* pseudomorphic W overlayer on Ag(110): RPBE (remark: the same calculation in r2SCAN+rVV10 missed its lab check on wetting) wetting energy per atom for monolayer 1 (relative to unstrained bulk metal, negative if wetting is favorable) 3.86 eV, energy cost per atom of growing monolayer 2 from strain-free bulk metal -0.40 eV, energy cost per atom of growing monolayer 3 from strain-free bulk metal -0.15 eV, Δγ for the first monolayer, bulk-metal reference 4.94 J m⁻², monolayer binding energy per adatom, relative to atoms in vacuum, for the first ML (> 0 if bound) 3.79 eV, E_buried − E_overlayer per film atom, for the first monolayer under the top substrate layer -0.93 eV
* pseudomorphic Zn overlayer on Ag(111): RPBE (remark: the same calculation in r2SCAN+rVV10 missed its lab check on wetting) wetting energy per atom for monolayer 1 (relative to unstrained bulk metal, negative if wetting is favorable) 0.03 eV, energy cost per atom of growing monolayer 2 from strain-free bulk metal -0.01 eV, energy cost per atom of growing monolayer 3 from strain-free bulk metal 0.00 eV, Δγ for the first monolayer, bulk-metal reference 0.06 J m⁻², monolayer binding energy per adatom, relative to atoms in vacuum, for the first ML (> 0 if bound) 0.71 eV, E_buried − E_overlayer per film atom, for the first monolayer under the top substrate layer -0.09 eV
* pseudomorphic W overlayer on Pd(111): DFT (PBEsol) (remark: the same calculation in r2SCAN+rVV10 missed its lab check on wetting) wetting energy per atom for monolayer 1 (relative to unstrained bulk metal, negative if wetting is favorable) 0.66 eV, energy cost per atom of growing monolayer 2 from strain-free bulk metal 0.30 eV, energy cost per atom of growing monolayer 3 from strain-free bulk metal 0.42 eV, Δγ for the first monolayer, bulk-metal reference 1.62 J m⁻², monolayer binding energy per adatom, relative to atoms in vacuum, for the first ML (> 0 if bound) 8.49 eV, E_buried − E_overlayer per film atom, for the first monolayer under the top substrate layer -0.92 eV
* pseudomorphic Ag overlayer on Au(100): RPBE (remark: the same calculation in r2SCAN+rVV10 missed its lab check on wetting) wetting energy per atom for monolayer 1 (relative to unstrained bulk metal, negative if wetting is favorable) -0.06 eV, energy cost per atom of growing monolayer 2 from strain-free bulk metal -0.03 eV, energy cost per atom of growing monolayer 3 from strain-free bulk metal 0.01 eV, Δγ for the first monolayer, bulk-metal reference -0.11 J m⁻², monolayer binding energy per adatom, relative to atoms in vacuum, for the first ML (> 0 if bound) 2.08 eV, E_buried − E_overlayer per film atom, for the first monolayer under the top substrate layer -0.12 eV
* Ta grown pseudomorphically on monolayer WS₂: DFT (PBEsol) (remark: the same calculation in r2SCAN+rVV10 missed its lab check on wetting) wetting energy per atom for monolayer 1 (relative to unstrained bulk metal, negative if wetting is favorable) 2.12 eV, energy cost per atom of growing monolayer 2 from strain-free bulk metal -0.04 eV, energy cost per atom of growing monolayer 3 from strain-free bulk metal 0.12 eV, Δγ for the first monolayer, bulk-metal reference 3.96 J m⁻², monolayer binding energy per adatom, relative to atoms in vacuum, for the first ML (> 0 if bound) 6.81 eV
* V grown pseudomorphically on monolayer WS₂: r2SCAN+rVV10 (remark: this method missed its lab check on wetting) wetting energy per atom for monolayer 1 (relative to unstrained bulk metal, negative if wetting is favorable) 1.78 eV, energy cost per atom of growing monolayer 2 from strain-free bulk metal 0.03 eV, energy cost per atom of growing monolayer 3 from strain-free bulk metal 0.45 eV, Δγ for the first monolayer, bulk-metal reference 3.28 J m⁻², monolayer binding energy per adatom, relative to atoms in vacuum, for the first ML (> 0 if bound) 3.13 eV
* pseudomorphic Au overlayer on Pt(100): rev-vdW-DF2 (remark: the same calculation in r2SCAN+rVV10 missed its lab check on wetting) wetting energy per atom for monolayer 1 (relative to unstrained bulk metal, negative if wetting is favorable) -0.41 eV, energy cost per atom of growing monolayer 2 from strain-free bulk metal -0.04 eV, energy cost per atom of growing monolayer 3 from strain-free bulk metal 0.00 eV, Δγ for the first monolayer, bulk-metal reference -0.84 J m⁻², monolayer binding energy per adatom, relative to atoms in vacuum, for the first ML (> 0 if bound) 3.78 eV, E_buried − E_overlayer per film atom, for the first monolayer under the top substrate layer 0.60 eV
* pseudomorphic Rh overlayer on Pd(111): r2SCAN+rVV10 (remark: this method missed its lab check on wetting; the program warned about an electronic state; the slab's magnetism may be an artefact) wetting energy per atom for monolayer 1 (relative to unstrained bulk metal, negative if wetting is favorable) 0.40 eV, energy cost per atom of growing monolayer 2 from strain-free bulk metal 0.03 eV, energy cost per atom of growing monolayer 3 from strain-free bulk metal 0.07 eV, Δγ for the first monolayer, bulk-metal reference 0.98 J m⁻², monolayer binding energy per adatom, relative to atoms in vacuum, for the first ML (> 0 if bound) 5.39 eV, E_buried − E_overlayer per film atom, for the first monolayer under the top substrate layer -0.26 eV
* pseudomorphic Zn on Pd(100): RPBE (remark: the same calculation in r2SCAN+rVV10 missed its lab check on wetting; the program warned about an electronic state; the slab's magnetism may be an artefact) wetting energy per atom for monolayer 1 (relative to unstrained bulk metal, negative if wetting is favorable) -0.94 eV, energy cost per atom of growing monolayer 2 from strain-free bulk metal 0.04 eV, energy cost per atom of growing monolayer 3 from strain-free bulk metal 0.06 eV, Δγ for the first monolayer, bulk-metal reference -1.91 J m⁻², monolayer binding energy per adatom, relative to atoms in vacuum, for the first ML (> 0 if bound) 1.68 eV, E_buried − E_overlayer per film atom, for the first monolayer under the top substrate layer -0.34 eV
* coherent Pb/TaC(100) film-substrate system, with Pb strained to the bare substrate: RPBE (remark: the same calculation in r2SCAN+rVV10 missed its lab check on wetting) wetting energy per atom for monolayer 1 (relative to unstrained bulk metal, negative if wetting is favorable) 0.16 eV, Δγ for the first monolayer, bulk-metal reference 0.26 J m⁻², monolayer binding energy per adatom, relative to atoms in vacuum, for the first ML (> 0 if bound) 2.34 eV
* pseudomorphic Pd overlayer on V(100): r2SCAN+rVV10 (remark: this method missed its lab check on wetting; the slab's magnetism may be an artefact; this method wrongly makes the bulk metal magnetic) wetting energy per atom for monolayer 1 (relative to unstrained bulk metal, negative if wetting is favorable) -1.14 eV, energy cost per atom of growing monolayer 2 from strain-free bulk metal 0.05 eV, energy cost per atom of growing monolayer 3 from strain-free bulk metal 0.15 eV, Δγ for the first monolayer, bulk-metal reference -2.06 J m⁻²
* pseudomorphic V on Ta(110): RPBE (remark: the same calculation in r2SCAN+rVV10 missed its lab check on wetting) wetting energy per atom for monolayer 1 (relative to unstrained bulk metal, negative if wetting is favorable) 0.12 eV, energy cost per atom of growing monolayer 2 from strain-free bulk metal 0.05 eV, energy cost per atom of growing monolayer 3 from strain-free bulk metal 0.12 eV, Δγ for the first monolayer, bulk-metal reference 0.24 J m⁻², monolayer binding energy per adatom, relative to atoms in vacuum, for the first ML (> 0 if bound) 4.71 eV, E_buried − E_overlayer per film atom, for the first monolayer under the top substrate layer 0.01 eV
* pseudomorphic Pt film on the bare Ta-terminated θ-TaN(0001) surface: RPBE (remark: the same calculation in r2SCAN+rVV10 missed its lab check on wetting) wetting energy per atom for monolayer 1 (relative to unstrained bulk metal, negative if wetting is favorable) -1.49 eV, energy cost per atom of growing monolayer 2 from strain-free bulk metal 0.03 eV, energy cost per atom of growing monolayer 3 from strain-free bulk metal 0.25 eV, Δγ for the first monolayer, bulk-metal reference -3.21 J m⁻², monolayer binding energy per adatom, relative to atoms in vacuum, for the first ML (> 0 if bound) 6.32 eV
* Zr grown pseudomorphically on monolayer WS₂: rev-vdW-DF2 (remark: the same calculation in r2SCAN+rVV10 missed its lab check on wetting) wetting energy per atom for monolayer 1 (relative to unstrained bulk metal, negative if wetting is favorable) 1.03 eV, energy cost per atom of growing monolayer 2 from strain-free bulk metal -0.23 eV, energy cost per atom of growing monolayer 3 from strain-free bulk metal 0.01 eV, Δγ for the first monolayer, bulk-metal reference 1.89 J m⁻², monolayer binding energy per adatom, relative to atoms in vacuum, for the first ML (> 0 if bound) 5.32 eV
* pseudomorphic Ti overlayer on Mo(100): rev-vdW-DF2 (remark: the same calculation in r2SCAN+rVV10 missed its lab check on wetting) wetting energy per atom for monolayer 1 (relative to unstrained bulk metal, negative if wetting is favorable) -1.21 eV, energy cost per atom of growing monolayer 2 from strain-free bulk metal -0.03 eV, energy cost per atom of growing monolayer 3 from strain-free bulk metal 0.13 eV, Δγ for the first monolayer, bulk-metal reference -1.95 J m⁻², monolayer binding energy per adatom, relative to atoms in vacuum, for the first ML (> 0 if bound) 6.59 eV, E_buried − E_overlayer per film atom, for the first monolayer under the top substrate layer 0.97 eV
* epitaxial V film lattice-matched in plane to bare W-terminated WC(0001): RPBE (remark: the same calculation in r2SCAN+rVV10 missed its lab check on wetting) wetting energy per atom for monolayer 1 (relative to unstrained bulk metal, negative if wetting is favorable) 0.28 eV, energy cost per atom of growing monolayer 2 from strain-free bulk metal -0.19 eV, energy cost per atom of growing monolayer 3 from strain-free bulk metal 0.16 eV, Δγ for the first monolayer, bulk-metal reference 0.61 J m⁻², monolayer binding energy per adatom, relative to atoms in vacuum, for the first ML (> 0 if bound) 4.55 eV
* pseudomorphic V on Fe(100): DFT (PBEsol) (remark: the same calculation in r2SCAN+rVV10 missed its lab check on wetting) wetting energy per atom for monolayer 1 (relative to unstrained bulk metal, negative if wetting is favorable) -0.15 eV, energy cost per atom of growing monolayer 2 from strain-free bulk metal -0.06 eV, energy cost per atom of growing monolayer 3 from strain-free bulk metal -0.03 eV, Δγ for the first monolayer, bulk-metal reference -0.30 J m⁻², E_buried − E_overlayer per film atom, for the first monolayer under the top substrate layer -0.21 eV
* pseudomorphic V on Pt(111): DFT (PBEsol) (remark: the same calculation in r2SCAN+rVV10 missed its lab check on wetting) wetting energy per atom for monolayer 1 (relative to unstrained bulk metal, negative if wetting is favorable) 0.01 eV, energy cost per atom of growing monolayer 2 from strain-free bulk metal -0.19 eV, energy cost per atom of growing monolayer 3 from strain-free bulk metal 0.08 eV, Δγ for the first monolayer, bulk-metal reference 0.03 J m⁻², E_buried − E_overlayer per film atom, for the first monolayer under the top substrate layer -1.48 eV
* pseudomorphic Ru overlayer on Ir(111): RPBE (remark: the same calculation in r2SCAN+rVV10 missed its lab check on wetting) wetting energy per atom for monolayer 1 (relative to unstrained bulk metal, negative if wetting is favorable) 0.21 eV, energy cost per atom of growing monolayer 2 from strain-free bulk metal -0.11 eV, energy cost per atom of growing monolayer 3 from strain-free bulk metal -0.04 eV, Δγ for the first monolayer, bulk-metal reference 0.52 J m⁻², monolayer binding energy per adatom, relative to atoms in vacuum, for the first ML (> 0 if bound) 5.76 eV, E_buried − E_overlayer per film atom, for the first monolayer under the top substrate layer -0.34 eV
* pseudomorphic Pd overlayer on Ag(110): r2SCAN+rVV10 (remark: this method missed its lab check on wetting; this method wrongly makes the bulk metal magnetic) wetting energy per atom for monolayer 1 (relative to unstrained bulk metal, negative if wetting is favorable) 0.27 eV, energy cost per atom of growing monolayer 2 from strain-free bulk metal 0.18 eV, energy cost per atom of growing monolayer 3 from strain-free bulk metal 0.07 eV, Δγ for the first monolayer, bulk-metal reference 0.36 J m⁻²
* coherent Ir/TiN(100) film-substrate system, with Ir strained to the bare substrate: r2SCAN+rVV10 (remark: this method missed its lab check on wetting) wetting energy per atom for monolayer 1 (relative to unstrained bulk metal, negative if wetting is favorable) 1.64 eV, energy cost per atom of growing monolayer 2 from strain-free bulk metal 0.52 eV, energy cost per atom of growing monolayer 3 from strain-free bulk metal 0.27 eV, Δγ for the first monolayer, bulk-metal reference 2.95 J m⁻², monolayer binding energy per adatom, relative to atoms in vacuum, for the first ML (> 0 if bound) 5.93 eV
* pseudomorphic Al overlayer on Nb(110): RPBE (remark: the same calculation in r2SCAN+rVV10 missed its lab check on wetting) wetting energy per atom for monolayer 1 (relative to unstrained bulk metal, negative if wetting is favorable) -0.64 eV, energy cost per atom of growing monolayer 2 from strain-free bulk metal -0.08 eV, energy cost per atom of growing monolayer 3 from strain-free bulk metal 0.04 eV, Δγ for the first monolayer, bulk-metal reference -1.32 J m⁻², monolayer binding energy per adatom, relative to atoms in vacuum, for the first ML (> 0 if bound) 3.80 eV, E_buried − E_overlayer per film atom, for the first monolayer under the top substrate layer 0.47 eV
* pseudomorphic Au overlayer on Ti(0001): rev-vdW-DF2 (remark: the same calculation in r2SCAN+rVV10 missed its lab check on wetting; the slab's magnetism may be an artefact) wetting energy per atom for monolayer 1 (relative to unstrained bulk metal, negative if wetting is favorable) -0.88 eV, energy cost per atom of growing monolayer 2 from strain-free bulk metal -0.10 eV, energy cost per atom of growing monolayer 3 from strain-free bulk metal 0.07 eV, Δγ for the first monolayer, bulk-metal reference -1.92 J m⁻², monolayer binding energy per adatom, relative to atoms in vacuum, for the first ML (> 0 if bound) 4.25 eV, E_buried − E_overlayer per film atom, for the first monolayer under the top substrate layer 0.64 eV
* coherent Zn/TiN(100) film-substrate system, with Zn strained to the bare substrate: RPBE (remark: the same calculation in r2SCAN+rVV10 missed its lab check on wetting) wetting energy per atom for monolayer 1 (relative to unstrained bulk metal, negative if wetting is favorable) 0.44 eV, Δγ for the first monolayer, bulk-metal reference 0.80 J m⁻², monolayer binding energy per adatom, relative to atoms in vacuum, for the first ML (> 0 if bound) 0.30 eV